Calculated properties

At the r2SCAN + T-matrix and Boltzmann transport level, an O substitutional on As in AlAs (aluminum arsenide) (charge -1, O relaxed off the site, no free-carrier scattering, 1e20 defects/cm³) (remark: this method missed its lab check on dopants that give free carriers; the defect's scattering is probably a little low) shows a phonon thermal conductivity degradation (T = 300 K) of 69 % and an excess thermal resistivity at 300 K of 22 m K/kW.